Relaxed structures from a DFT study of these cases:
- C on O's site with added H near the interface of amorphous SiO2 on amorphous InGaZnO4
- C on O's site near the interface of amorphous SiO2 on amorphous InGaZnO4

They can include metastable forms and reference structures, such as a clean host or a free molecule. Learned potentials proposed many of the starting structures, and made any amorphous part.

A periodic cell (CGa20HIn20O149Si35Zn20, net moment 1 μB), relaxed in r2SCAN:
246
Lattice="11 0 0 0 11 0 0 0 26.3236" pbc="T T T"
O 6.751 4.641 0.017
Si 8.916 9.896 0.169
O 6.615 1.949 0.412
O 1.635 7.443 0.368
O 4.544 3.777 0.54
Ga 6.123 0.211 0.663
Zn 8.802 2.02 0.654
O 2.288 2.373 0.777
In 5.122 5.84 0.818
O 2.012 10.313 0.765
O 9.319 0.259 0.903
O 9.145 8.557 1.011
Zn 0.319 6.048 1.11
O 6.077 7.678 1.292
O 9.07 5.753 1.367
H 8.922 4.843 1.78
Ga 1.324 8.698 1.864
Zn 3.003 3.819 2.035
In 2.014 0.914 2.247
O 9.097 3.284 2.187
O 1.114 4.558 2.203
In 7.958 7.37 2.18
O 6.154 10.767 2.427
O 4.324 5.379 2.698
Zn 4.905 9.195 2.667
C 0.168 7.375 2.822
O 2.99 8.414 2.801
Ga 10.78 3.488 2.93
O 6.071 2.865 3.161
O 0.944 10.222 3.172
O 0.48 1.883 3.301
O 3.678 10.867 3.281
O 3.191 2.477 3.488
Zn 7.921 2.494 3.511
Ga 5.654 4.554 3.749
O 7.139 5.706 3.805
Zn 7.53 10.364 3.821
Zn 3.774 6.948 3.854
O 8.092 8.563 3.852
In 5.117 1.198 3.999
Zn 0.836 5.841 3.962
Ga 2.452 9.803 4.164
O 8.655 0.873 4.256
O 5.238 8.158 4.374
O 10.443 4.41 4.554
In 10.106 8.106 4.581
In 10.745 0.531 4.691
O 2.488 6.061 4.952
Zn 6.932 7.435 5.121
Ga 2.654 2.177 5.236
O 6.264 10.909 5.268
O 1.87 0.517 5.431
O 4.897 4.619 5.44
In 8.504 4.925 5.382
O 7.383 3.167 5.561
O 2.754 8.958 5.72
O 10.524 9.759 5.71
O 4.371 1.901 5.933
O 8.738 6.914 5.851
Zn 5.14 9.342 5.992
O 0.281 6.979 6.091
O 10.204 1.796 6.345
O 1.958 3.533 6.325
Ga 3.269 4.961 6.308
In 8.014 1.221 6.371
Zn 10.943 3.6 6.42
Ga 1.966 7.491 6.53
Ga 5.73 3.507 6.73
O 6.314 7.95 7.029
O 9.523 4.749 7.316
In 2.115 10.457 7.284
O 3.118 6.377 7.459
Ga 10.067 6.629 7.467
O 6.239 1.834 7.613
Zn 10.109 9.787 7.589
O 4.34 10.153 7.581
O 8.229 10.535 7.579
Ga 4.602 0.978 7.698
O 6.673 4.914 7.662
O 4.096 3.893 7.898
Ga 7.604 8.849 7.98
O 2.826 1.263 8.219
O 1.646 8.595 8.17
O 9.293 8.109 8.304
Zn 10.43 1.611 8.379
Ga 2.457 3.039 8.433
Zn 5.718 6.595 8.409
O 0.393 10.949 8.443
O 8.579 2.223 8.48
Ga 8.036 4.029 8.611
O 0.612 3.239 8.75
O 0.427 6.147 8.761
Ga 6.929 1.451 9.411
In 2.333 6.956 9.407
O 4.397 7.637 9.512
Ga 10.819 4.68 9.65
O 5.117 0.713 9.685
O 6.898 9.062 9.677
In 4.822 9.614 9.781
O 6.691 3.288 9.928
Zn 4.905 4.097 9.855
O 8.987 4.926 9.941
Zn 0.955 9.644 9.97
O 3.179 3.05 10.238
O 6.29 6.072 10.441
O 3.509 5.56 10.588
O 2.882 10.129 10.731
O 10.352 10.353 10.838
O 7.725 0.695 10.897
In 3.162 1.137 10.95
In 8.42 9.623 10.961
O 1.406 8.018 11.083
Ga 7.95 5.848 11.224
O 0.562 4.984 11.323
Ga 4.793 6.735 11.333
O 9.787 2.55 11.416
Zn 2.389 4.267 11.527
O 8.974 7.311 11.677
Ga 10.588 0.925 11.805
In 7.754 2.678 11.822
O 1.289 1.627 11.943
O 4.775 8.508 12.047
O 5.714 2.528 12.346
In 0.154 6.918 12.341
Zn 10.6 3.854 12.615
O 7.621 4.661 12.602
In 2.696 8.952 12.718
O 7.591 9.467 12.87
O 3.603 1.118 13.037
O 4.568 5.73 13.092
O 9.925 0.077 13.377
O 2.187 6.878 13.382
Si 5.105 1.545 13.522
O 2.453 4.174 13.46
Ga 5.751 9.206 13.539
O 5.926 0.14 13.625
Zn 8.517 7.883 13.58
Zn 7.906 0.221 13.696
O 10.253 5.515 13.652
O 10.418 8.411 13.676
O 1.369 10.198 13.748
In 5.954 4.224 13.894
Si 3.107 5.633 13.897
In 1.901 2.025 13.981
O 8.208 2.109 14.001
O 10.854 2.692 14.144
Si 10.83 9.912 14.12
O 6.601 7.75 14.409
O 4.046 9.226 14.499
O 5.085 2.534 14.774
Si 9.456 2.557 14.965
Si 9.742 5.462 15.184
O 8.627 6.657 15.384
O 9.069 4.036 15.519
O 6.341 5.288 15.548
O 3.379 5.666 15.492
Si 6.97 6.728 15.624
O 10.337 10.046 15.676
O 2.073 2.014 15.967
Si 4.016 9.703 16.066
O 9.692 1.56 16.212
O 10.989 5.701 16.166
O 5.34 10.615 16.224
O 7.863 10.769 16.449
O 2.706 10.52 16.521
Si 9.469 0.014 16.631
Si 3.543 5.128 17.016
Si 2.431 1.012 17.148
O 4.346 3.75 17.051
O 6.629 7.395 17.053
O 4.203 8.474 17.087
Si 6.468 0.197 17.199
O 6.282 1.797 17.343
O 2.046 4.957 17.642
Si 0.522 5.497 17.663
Si 4.939 2.537 17.906
Si 5.229 7.504 17.871
O 3.76 1.429 18.005
O 4.41 6.122 17.967
O 1.224 0.96 18.232
O 9.894 10.75 18.158
O 0.486 6.968 18.346
O 10.54 4.508 18.507
O 6.373 10.544 18.677
Si 10.87 0.693 19.049
O 9.988 2.034 19.32
O 5.693 8.086 19.321
O 5.386 3.106 19.368
O 2.534 8.078 19.641
Si 10.304 3.541 19.784
Si 1.099 7.333 19.781
Si 5.804 9.623 19.869
O 3.133 3.976 20.333
O 4.279 9.951 20.334
O 0.221 10.974 20.445
O 0.662 3.414 20.636
Si 4.714 3.862 20.608
O 1.317 5.958 20.599
O 0.113 8.329 20.592
O 9.157 4.136 20.796
O 5.234 5.388 20.82
Si 3.276 8.815 20.888
Si 1.78 4.479 21.029
O 6.703 9.85 21.182
Si 0.546 9.697 21.366
O 2.124 9.571 21.737
O 4.003 7.648 21.766
O 4.989 3.043 21.975
Si 4.976 6.392 22.061
Si 8.828 4.012 22.377
O 6.439 6.941 22.44
O 7.558 3.047 22.595
O 1.945 4.495 22.622
Si 6.673 10.387 22.729
O 10.758 9.841 22.75
O 6.026 0.869 22.875
Si 6.094 2.465 22.993
O 8.846 8.068 22.988
O 8.473 5.445 23.142
O 8.242 10.613 23.108
O 10.152 3.541 23.177
O 4.34 5.498 23.289
Si 7.771 6.926 23.308
Si 9.375 9.539 23.49
O 5.917 9.345 23.672
Si 2.875 4.995 23.818
O 2.206 6.348 24.433
O 5.723 2.951 24.504
Si 10.472 3.538 24.777
O 2.89 3.704 24.823
O 7.434 6.979 24.917
O 2.739 9.088 24.906
O 2.787 0.886 25.048
O 0.627 2.455 25.06
O 9.665 9.626 25.067
O 10.697 5.04 25.435
Si 2.654 7.535 25.435
Si 2.193 2.367 25.484
O 9.033 3.155 25.463
In 5.921 8.524 25.526
In 8.586 5.326 25.659
O 4.229 7.187 25.805
Si 3.009 10.441 25.797
Si 5.875 3.264 26.085
O 7.281 10.047 26.147
O 4.595 10.341 26.295

A periodic cell (CGa20HIn20O149Si35Zn20, net moment 1 μB), relaxed in r2SCAN:
246
Lattice="11 0 0 0 11 0 0 0 26.3236" pbc="T T T"
Si 9.223 10.179 0.047
O 4.742 10.35 0.004
O 7.536 10.106 0.084
O 9.684 0.638 0.437
O 6.697 1.986 0.434
O 1.605 7.433 0.448
O 4.652 3.868 0.563
Zn 0.523 5.745 0.625
Ga 6.218 0.247 0.724
Zn 8.808 2.247 0.651
O 2.273 2.465 0.722
O 2.1 10.409 0.776
In 5.459 5.886 0.988
O 9.401 5.823 1.07
O 6.756 7.516 1.141
O 9.862 9.086 1.052
H 9.142 5.007 1.592
Ga 0.98 8.64 1.891
Zn 3.049 3.88 1.986
In 8.702 7.673 2.042
In 1.909 0.969 2.187
O 9.07 3.422 2.202
O 1.092 4.668 2.172
O 6.032 10.832 2.484
O 4.34 5.443 2.71
O 2.784 8.463 2.813
Zn 4.654 9.393 2.765
Ga 10.764 3.589 2.952
C 10.855 7.383 2.986
O 0.754 10.217 3.122
O 6.008 2.888 3.171
O 0.406 1.937 3.271
O 3.509 10.943 3.355
O 3.116 2.548 3.466
Zn 7.875 2.572 3.503
Ga 5.578 4.55 3.829
Zn 3.644 6.997 3.8
O 8.035 8.605 3.824
Zn 7.401 10.366 3.874
In 5.028 1.248 4.017
O 7.056 5.645 3.956
Zn 0.778 5.973 3.993
O 8.562 0.899 4.202
Ga 2.249 9.822 4.152
O 5.111 8.225 4.317
O 10.399 4.464 4.584
In 10.632 0.566 4.663
In 9.913 8.099 4.828
O 2.426 6.098 4.976
Zn 6.817 7.413 4.952
Ga 2.555 2.2 5.203
O 6.163 10.946 5.295
O 1.731 0.557 5.407
In 8.425 4.941 5.448
O 4.784 4.591 5.486
O 7.3 3.161 5.589
O 2.607 8.994 5.716
O 10.519 9.804 5.761
O 4.253 1.893 5.934
O 8.581 6.936 5.982
Zn 5.06 9.34 5.988
O 0.189 6.984 6.2
O 10.105 1.823 6.327
O 1.879 3.54 6.326
Ga 3.168 4.97 6.326
In 7.921 1.237 6.365
Zn 10.877 3.618 6.417
Ga 1.888 7.519 6.567
Ga 5.65 3.515 6.769
O 6.21 7.944 6.976
In 2.002 10.48 7.262
O 9.461 4.749 7.357
O 3.018 6.377 7.484
O 8.152 10.505 7.497
O 6.142 1.834 7.624
Ga 9.994 6.623 7.585
Zn 10.027 9.824 7.64
O 4.247 10.144 7.571
Ga 4.515 0.965 7.677
O 6.612 4.911 7.686
O 4.019 3.897 7.924
Ga 7.52 8.823 7.919
O 2.75 1.252 8.223
O 1.598 8.618 8.216
Zn 10.353 1.632 8.367
Zn 5.672 6.597 8.393
O 9.218 8.139 8.361
O 8.494 2.207 8.475
Ga 2.397 3.026 8.454
O 0.32 10.979 8.464
Ga 7.972 4.017 8.634
O 0.554 3.234 8.756
O 0.355 6.154 8.85
Ga 6.838 1.446 9.42
In 2.289 6.947 9.437
O 4.357 7.613 9.511
O 6.833 9.074 9.625
O 5.044 0.699 9.688
Ga 10.775 4.648 9.693
In 4.757 9.597 9.749
O 6.627 3.281 9.94
Zn 4.844 4.091 9.864
O 8.943 4.885 9.97
Zn 0.926 9.63 9.982
O 3.127 3.03 10.252
O 6.28 6.085 10.447
O 3.485 5.545 10.604
O 2.845 10.107 10.741
O 7.68 0.679 10.873
In 8.373 9.598 10.906
O 10.316 10.317 10.852
In 3.14 1.114 10.96
O 1.387 8 11.111
Ga 7.923 5.837 11.245
Ga 4.779 6.721 11.336
O 9.765 2.514 11.418
O 0.542 4.951 11.351
Zn 2.369 4.252 11.548
O 8.963 7.293 11.674
Ga 10.568 0.888 11.812
In 7.733 2.655 11.817
O 1.266 1.591 11.951
O 4.757 8.491 12.046
O 5.702 2.505 12.354
In 0.139 6.895 12.356
Zn 10.564 3.825 12.624
O 7.606 4.634 12.609
In 2.691 8.928 12.728
O 7.577 9.46 12.832
O 3.598 1.097 13.044
O 4.57 5.714 13.093
O 9.922 0.054 13.4
O 2.183 6.857 13.398
Si 5.099 1.524 13.531
O 2.458 4.157 13.476
Ga 5.754 9.188 13.523
O 5.924 0.121 13.64
O 10.224 5.493 13.647
Zn 8.514 7.889 13.563
Zn 7.904 0.202 13.689
O 10.41 8.389 13.696
O 1.368 10.172 13.756
In 5.949 4.205 13.907
Si 3.113 5.617 13.903
In 1.891 2.01 13.972
O 8.206 2.093 14.008
Si 10.832 9.889 14.136
O 10.849 2.677 14.151
O 6.631 7.739 14.395
O 4.067 9.203 14.504
O 5.09 2.512 14.786
Si 9.452 2.542 14.974
Si 9.746 5.446 15.189
O 8.646 6.644 15.411
O 9.074 4.021 15.536
O 6.35 5.286 15.549
O 3.413 5.652 15.494
Si 6.991 6.72 15.62
O 10.366 10.03 15.699
O 2.124 2.027 15.946
O 0.028 5.676 16.131
Si 4.041 9.688 16.066
O 9.704 1.548 16.221
O 5.366 10.596 16.247
O 2.729 10.515 16.494
O 7.888 10.751 16.45
Si 9.491 0.002 16.642
Si 3.585 5.118 17.016
O 6.645 7.405 17.04
Si 2.467 1.009 17.115
O 4.388 3.741 17.063
O 4.212 8.463 17.095
Si 6.5 0.184 17.208
O 6.313 1.784 17.361
O 2.087 4.951 17.637
Si 0.569 5.502 17.629
Si 4.963 2.517 17.915
Si 5.253 7.5 17.867
O 3.786 1.409 17.991
O 4.447 6.112 17.97
O 1.248 0.964 18.177
O 9.914 10.758 18.174
O 0.532 6.985 18.287
O 10.591 4.527 18.485
O 6.44 10.537 18.692
Si 10.917 0.712 19.023
O 10.06 2.061 19.302
O 5.727 8.078 19.316
O 5.368 3.066 19.396
O 2.582 8.081 19.589
Si 1.131 7.37 19.722
Si 10.352 3.569 19.762
Si 5.838 9.616 19.863
O 4.306 9.961 20.28
O 0.318 0.031 20.422
O 3.14 4.028 20.392
O 0.155 8.397 20.501
Si 4.721 3.853 20.629
O 1.318 6.019 20.582
O 0.673 3.497 20.682
O 9.137 4.134 20.706
O 5.3 5.362 20.809
Si 3.325 8.809 20.837
Si 1.793 4.565 21.075
O 6.682 9.813 21.215
Si 0.624 9.732 21.309
O 4.059 7.647 21.717
O 2.187 9.56 21.703
O 4.975 3.036 22.004
Si 5.045 6.403 22.019
Si 8.84 4.003 22.286
O 6.506 6.982 22.353
O 7.551 3.082 22.558
O 1.976 4.682 22.67
O 10.846 9.875 22.695
Si 6.748 10.407 22.735
O 8.912 8.112 22.784
O 6.06 0.869 22.881
Si 6.109 2.468 22.996
O 10.175 3.484 23.036
O 8.559 5.466 23.026
O 8.338 10.69 22.957
Si 7.866 6.965 23.17
O 4.442 5.538 23.281
Si 9.424 9.569 23.34
O 6.151 9.37 23.796
Si 2.998 5.027 23.858
O 5.779 2.939 24.518
Si 10.582 3.492 24.61
O 2.452 6.319 24.677
O 3.023 3.668 24.76
O 7.608 7.01 24.786
O 0.747 2.42 24.878
O 9.628 9.571 24.923
O 2.861 9.069 25.031
O 2.95 0.898 25.06
O 10.884 5.009 25.194
O 9.142 3.224 25.349
Si 2.282 2.362 25.424
In 8.67 5.322 25.471
In 6.208 8.528 25.644
Si 2.814 7.556 25.658
Si 3.14 10.466 25.855
Si 5.942 3.297 26.088
O 4.372 7.311 26.165
O 6.899 4.62 26.299

A periodic cell (CGa20HIn20O149Si35Zn20, charge -1), relaxed in r2SCAN:
246
Lattice="11 0 0 0 11 0 0 0 26.3236" pbc="T T T"
O 6.832 4.65 0.024
O 7.472 10.02 0.039
Si 9.148 10.153 0.024
O 4.664 10.399 0.008
O 9.607 0.615 0.337
O 6.641 1.962 0.409
O 1.477 7.654 0.391
O 4.584 3.818 0.528
Zn 8.781 2.243 0.628
Ga 6.189 0.226 0.723
O 2.185 2.48 0.741
O 1.977 10.457 0.738
In 5.269 5.867 0.88
O 9.394 6.164 1.099
O 9.776 9.158 1.177
O 6.33 7.707 1.262
Zn 0.348 6.226 1.376
Ga 0.691 8.957 1.676
In 8.361 7.68 1.895
Zn 3.003 3.875 1.998
O 9.058 3.285 2.213
In 2.016 1.01 2.254
O 1.113 4.613 2.265
O 6.191 10.73 2.48
Zn 5.12 9.054 2.62
O 4.411 5.357 2.712
O 3.3 8.342 2.672
Ga 10.734 3.527 2.89
C 0.361 7.475 3.033
O 0.953 10.25 3.122
O 6.069 2.775 3.197
O 0.433 1.91 3.265
O 3.615 10.958 3.269
H 1.366 7.661 3.442
Zn 7.936 2.463 3.521
O 3.178 2.577 3.496
O 8.162 8.524 3.737
Ga 5.67 4.464 3.794
Zn 3.866 6.91 3.854
Ga 2.551 9.58 3.852
Zn 7.56 10.313 3.898
In 5.113 1.131 4.042
O 7.126 5.588 3.963
Zn 0.844 5.763 4.101
O 8.678 0.836 4.258
O 5.326 8.141 4.437
O 10.449 4.376 4.591
In 10.778 0.555 4.701
In 10.122 8.092 4.673
O 2.562 6.081 4.988
Zn 6.989 7.342 5.033
Ga 2.665 2.241 5.232
O 6.307 10.883 5.32
In 8.513 4.885 5.419
O 1.77 0.686 5.505
O 4.882 4.537 5.47
O 7.391 3.109 5.611
O 2.658 9.018 5.587
O 10.439 9.8 5.744
O 8.766 6.91 5.877
O 4.359 1.858 5.954
Zn 5.199 9.301 6.023
O 0.335 6.94 6.14
In 8.023 1.18 6.384
O 10.168 1.798 6.373
O 1.979 3.574 6.386
Zn 10.958 3.574 6.437
Ga 3.307 4.975 6.355
Ga 2.035 7.518 6.487
Ga 5.757 3.47 6.753
O 6.352 7.913 7.048
In 2.1 10.483 7.189
O 9.542 4.74 7.353
O 3.201 6.428 7.465
Ga 10.099 6.618 7.494
O 6.241 1.801 7.642
Zn 10.105 9.804 7.631
O 4.33 10.121 7.562
Ga 4.606 0.944 7.704
O 6.688 4.888 7.682
O 8.209 10.536 7.673
O 4.118 3.89 7.935
Ga 7.622 8.813 8.002
O 1.699 8.615 8.132
O 2.848 1.235 8.283
O 9.324 8.102 8.334
Zn 10.442 1.603 8.386
Ga 2.476 3.022 8.439
Zn 5.707 6.576 8.387
O 0.42 10.949 8.449
O 8.591 2.205 8.527
Ga 8.051 4.009 8.63
O 0.63 3.217 8.782
O 0.45 6.138 8.795
Ga 6.959 1.413 9.423
In 2.349 6.968 9.39
O 4.417 7.626 9.534
O 5.146 0.674 9.704
Ga 10.833 4.661 9.66
O 6.91 9.016 9.703
In 4.837 9.594 9.772
O 6.703 3.259 9.944
Zn 4.927 4.094 9.862
Zn 0.999 9.652 9.942
O 9 4.906 9.967
O 3.204 3.048 10.258
O 6.288 6.033 10.45
O 3.503 5.567 10.595
O 2.904 10.111 10.749
O 10.375 10.328 10.831
O 7.746 0.673 10.938
In 3.182 1.123 10.923
In 8.447 9.589 10.95
O 1.418 8.019 11.075
Ga 7.953 5.842 11.229
O 0.577 4.972 11.333
Ga 4.8 6.726 11.332
O 9.804 2.537 11.418
Zn 2.406 4.264 11.53
O 8.982 7.306 11.673
Ga 10.601 0.906 11.784
In 7.77 2.689 11.812
O 1.304 1.597 11.93
O 4.787 8.488 12.066
In 0.169 6.911 12.323
O 5.738 2.524 12.362
Zn 10.616 3.841 12.611
O 7.631 4.663 12.616
In 2.711 8.949 12.715
O 7.603 9.448 12.862
O 3.624 1.111 13.025
O 4.581 5.716 13.097
O 9.945 0.068 13.367
O 2.199 6.873 13.385
Si 5.12 1.535 13.526
O 2.462 4.169 13.467
Ga 5.771 9.196 13.54
O 5.942 0.13 13.63
Zn 7.92 0.23 13.604
O 10.242 5.511 13.625
Zn 8.533 7.874 13.581
O 10.432 8.399 13.671
O 1.382 10.183 13.768
In 5.964 4.213 13.902
Si 3.119 5.627 13.897
In 1.915 2.006 13.956
O 8.226 2.104 13.992
O 10.874 2.685 14.142
Si 10.838 9.901 14.119
O 6.626 7.748 14.427
O 4.072 9.23 14.508
O 5.098 2.518 14.785
Si 9.473 2.546 14.956
Si 9.759 5.451 15.163
O 8.651 6.644 15.396
O 9.09 4.026 15.513
O 3.405 5.666 15.493
O 6.36 5.281 15.555
Si 6.995 6.718 15.634
O 10.32 10.03 15.671
O 2.11 2.006 15.94
O 0.038 5.685 16.105
Si 4.041 9.708 16.072
O 9.707 1.549 16.203
O 5.346 10.645 16.251
O 2.718 10.507 16.525
O 7.865 10.776 16.496
Si 9.472 0.009 16.634
Si 3.567 5.135 17.018
Si 2.449 1.008 17.127
O 4.361 3.752 17.065
O 6.661 7.382 17.069
O 4.243 8.477 17.088
Si 6.473 0.214 17.235
O 6.29 1.814 17.404
O 2.068 4.975 17.637
Si 0.545 5.513 17.616
Si 4.93 2.542 17.942
Si 5.259 7.504 17.879
O 3.762 1.424 18.004
O 4.434 6.126 17.972
O 1.234 0.976 18.197
O 9.919 10.754 18.157
O 0.491 7.002 18.261
O 10.55 4.538 18.449
O 6.378 10.552 18.71
Si 10.886 0.73 19.023
O 10.011 2.074 19.259
O 5.711 8.087 19.331
O 5.304 3.104 19.423
O 2.52 8.1 19.586
Si 10.286 3.585 19.733
Si 1.066 7.391 19.705
Si 5.797 9.623 19.888
O 4.262 9.951 20.314
O 0.247 0.06 20.439
O 3.072 4.09 20.385
O 0.078 8.425 20.458
O 0.614 3.505 20.639
O 1.227 6.041 20.569
Si 4.642 3.876 20.663
O 9.07 4.153 20.66
O 5.249 5.368 20.877
Si 3.252 8.814 20.852
Si 1.707 4.587 21.066
O 6.662 9.838 21.224
Si 0.533 9.739 21.306
O 3.966 7.642 21.724
O 2.098 9.567 21.699
O 4.836 3.021 22.021
Si 4.942 6.403 22.085
Si 8.734 3.995 22.243
O 7.421 3.083 22.427
O 6.375 6.995 22.487
O 1.845 4.679 22.659
O 10.725 9.836 22.678
Si 6.659 10.412 22.758
O 6 0.884 22.872
O 8.802 8.05 22.852
Si 6.022 2.485 22.978
O 10.03 3.372 22.971
O 8.434 5.433 22.988
O 8.238 10.62 23.108
O 4.283 5.544 23.311
Si 7.763 6.893 23.268
Si 9.344 9.487 23.395
O 5.936 9.407 23.763
Si 2.812 5.085 23.876
O 5.753 2.98 24.5
Si 10.438 3.484 24.553
O 2.248 6.429 24.588
O 2.865 3.752 24.807
O 0.628 2.425 24.868
O 7.496 6.977 24.883
O 10.723 4.998 25.049
O 2.812 9.154 24.972
O 9.636 9.443 24.976
O 2.87 0.966 25.065
O 9.005 3.192 25.316
Si 2.15 2.413 25.443
Si 2.65 7.636 25.588
In 5.993 8.534 25.571
In 8.732 5.331 25.691
Si 3.058 10.527 25.839
O 4.223 7.277 26.024
Si 5.913 3.297 26.082

A periodic cell (CGa20HIn20O149Si35Zn20, charge -1), relaxed in r2SCAN:
246
Lattice="11 0 0 0 11 0 0 0 26.3236" pbc="T T T"
Si 8.908 10.214 0.076
O 9.466 0.674 0.316
O 6.55 2.098 0.434
O 1.797 7.433 0.393
Ga 6.092 0.342 0.642
Zn 8.706 2.311 0.639
O 4.44 3.866 0.575
Zn 0.551 5.872 0.681
O 2.143 2.472 0.802
In 5.177 5.988 0.844
O 2.048 10.357 0.799
O 6.055 7.907 1.28
O 9.051 9.315 1.387
In 8.216 7.477 1.844
Ga 1.553 8.723 1.821
Zn 3.034 3.899 2.04
O 10.316 6.764 1.955
O 9.15 3.404 2.206
In 2.042 1.003 2.281
O 1.204 4.785 2.268
O 6.221 10.842 2.401
Zn 5.071 9.169 2.604
O 4.419 5.465 2.729
H 10.54 8.644 2.705
C 0.081 7.675 2.752
O 3.125 8.472 2.817
Ga 10.822 3.66 2.921
O 6.138 2.864 3.177
O 1.022 10.286 3.22
O 0.54 2.042 3.346
O 3.732 10.949 3.275
Zn 8.011 2.528 3.486
O 3.257 2.555 3.483
Zn 7.701 10.281 3.644
Ga 5.679 4.532 3.774
O 8.131 8.414 3.77
Zn 0.899 6.095 3.913
Zn 3.866 6.994 3.898
In 5.241 1.174 3.996
O 7.136 5.633 4.002
O 8.732 0.853 4.153
Ga 2.559 9.856 4.162
O 5.281 8.232 4.405
O 10.515 4.593 4.551
In 10.814 0.572 4.652
In 10.03 8.08 4.773
O 2.528 6.15 4.982
Zn 6.948 7.375 5.033
Ga 2.739 2.204 5.217
O 6.438 10.88 5.224
In 8.53 4.905 5.433
O 1.913 0.571 5.454
O 4.884 4.557 5.457
O 7.439 3.106 5.588
O 2.728 9.002 5.731
O 10.394 9.843 5.726
O 4.44 1.857 5.936
O 8.739 6.902 5.987
Zn 5.295 9.384 6.004
O 0.311 7.041 6.184
In 8.049 1.139 6.294
O 10.232 1.841 6.294
O 2.016 3.537 6.335
Zn 0.007 3.639 6.313
Ga 3.29 4.972 6.31
Ga 2.026 7.512 6.551
Ga 5.778 3.464 6.724
O 6.36 7.928 7.032
O 9.601 4.722 7.343
In 2.174 10.479 7.282
O 3.148 6.365 7.484
Ga 10.093 6.622 7.539
O 6.306 1.8 7.616
Zn 10.112 9.845 7.635
O 4.405 10.142 7.566
Ga 4.671 0.963 7.732
O 6.727 4.875 7.661
O 8.198 10.562 7.691
O 4.159 3.881 7.932
Ga 7.638 8.817 7.997
O 1.732 8.616 8.216
O 2.901 1.252 8.273
Zn 10.514 1.655 8.306
Zn 5.745 6.562 8.382
O 9.348 8.144 8.361
O 0.449 10.976 8.421
O 8.66 2.193 8.491
Ga 2.532 3.038 8.463
Ga 8.09 3.98 8.606
O 0.699 3.228 8.796
O 0.449 6.153 8.823
Ga 7.057 1.364 9.374
In 2.367 6.944 9.431
O 4.447 7.601 9.517
O 5.206 0.662 9.695
Ga 10.858 4.65 9.664
O 6.933 8.975 9.704
In 4.872 9.576 9.777
O 6.763 3.215 9.922
Zn 4.991 4.064 9.867
O 9.02 4.907 9.94
Zn 1.016 9.626 9.95
O 3.265 3.035 10.277
O 6.287 5.971 10.453
O 3.5 5.557 10.617
O 2.935 10.103 10.74
O 10.402 10.309 10.806
O 7.8 0.634 10.918
In 3.218 1.111 10.944
In 8.483 9.537 10.949
O 1.437 8.008 11.108
Ga 7.967 5.804 11.222
O 0.592 4.951 11.345
Ga 4.811 6.698 11.338
O 9.817 2.53 11.411
Zn 2.423 4.233 11.545
O 8.989 7.27 11.678
Ga 10.614 0.894 11.755
In 7.778 2.647 11.801
O 1.321 1.583 11.926
O 4.797 8.462 12.06
In 0.188 6.883 12.345
O 5.741 2.498 12.35
Zn 10.62 3.824 12.622
O 7.651 4.626 12.61
In 2.717 8.929 12.723
O 7.613 9.411 12.853
O 3.629 1.09 13.046
O 4.588 5.689 13.11
O 9.953 0.048 13.334
O 2.206 6.847 13.393
Si 5.133 1.513 13.525
O 2.471 4.138 13.482
Ga 5.775 9.174 13.538
O 5.952 0.104 13.603
Zn 7.934 0.197 13.584
Zn 8.537 7.843 13.59
O 10.268 5.489 13.654
O 10.437 8.384 13.662
O 1.385 10.174 13.769
In 5.982 4.189 13.898
Si 3.123 5.601 13.91
In 1.908 1.969 13.973
O 8.226 2.071 13.983
O 10.87 2.659 14.146
Si 10.838 9.889 14.106
O 6.615 7.737 14.44
O 4.063 9.208 14.498
O 5.125 2.495 14.783
Si 9.465 2.519 14.955
Si 9.749 5.427 15.182
O 8.636 6.624 15.383
O 9.072 4 15.505
O 3.379 5.659 15.508
O 6.35 5.262 15.553
Si 6.981 6.7 15.64
O 10.302 10.02 15.65
O 2.064 1.959 15.963
Si 4.033 9.685 16.064
O 9.693 1.529 16.207
O 10.989 5.667 16.169
O 5.33 10.635 16.211
O 2.71 10.474 16.534
O 7.849 10.755 16.488
Si 9.456 10.986 16.63
Si 3.532 5.125 17.032
O 4.313 3.733 17.052
O 6.657 7.348 17.083
O 4.25 8.457 17.079
Si 6.45 0.199 17.21
Si 2.43 0.969 17.152
O 6.272 1.8 17.368
O 2.035 4.978 17.663
Si 0.501 5.492 17.679
Si 4.917 2.53 17.917
Si 5.251 7.483 17.888
O 3.754 1.405 18.004
O 4.415 6.11 17.979
O 9.909 10.71 18.146
O 1.234 0.91 18.247
O 0.43 6.974 18.339
O 10.523 4.497 18.514
O 6.32 10.534 18.676
Si 10.866 0.665 19.048
O 9.992 2.013 19.276
O 5.695 8.076 19.337
O 5.333 3.114 19.378
O 2.469 8.097 19.629
Si 10.265 3.515 19.783
Si 1.036 7.349 19.778
Si 5.783 9.617 19.886
O 3.076 4.012 20.328
O 4.253 9.923 20.35
O 0.178 10.975 20.466
Si 4.655 3.878 20.615
O 1.246 5.968 20.583
O 0.057 8.341 20.6
O 0.614 3.416 20.656
O 9.077 4.05 20.76
O 5.204 5.391 20.826
Si 3.221 8.807 20.89
Si 1.721 4.499 21.036
O 6.702 9.884 21.174
Si 0.495 9.698 21.395
O 2.078 9.572 21.743
O 3.908 7.614 21.755
O 4.893 3.048 21.974
Si 4.93 6.398 22.066
Si 8.736 4.059 22.354
O 6.353 7.019 22.432
O 7.458 3.114 22.634
O 1.885 4.547 22.626
Si 6.649 10.431 22.722
O 6.006 0.91 22.822
O 10.718 9.841 22.787
O 8.412 5.53 22.937
O 8.777 8.097 22.902
Si 6.007 2.498 23.004
O 10.061 3.617 23.175
O 8.212 10.628 23.152
O 4.299 5.485 23.281
Si 7.716 6.943 23.274
Si 9.318 9.508 23.5
O 5.822 9.426 23.639
Si 2.821 5.044 23.82
O 2.211 6.447 24.396
O 5.55 2.911 24.512
Si 10.377 3.727 24.768
O 2.776 3.782 24.856
O 7.379 7.058 24.862
O 2.726 9.173 24.914
O 2.644 0.973 25.071
O 0.484 2.583 25.078
O 9.561 9.449 25.098
O 10.789 5.192 25.375
Si 2.735 7.606 25.395
Si 2.041 2.454 25.507
O 8.931 3.537 25.506
In 5.984 8.627 25.487
O 4.297 7.255 25.724
Si 2.991 10.54 25.791
O 7.267 10.275 26.04
Si 5.737 3.353 26.063
O 6.576 4.749 26.188
In 8.526 5.576 26.174
O 4.573 10.505 26.253
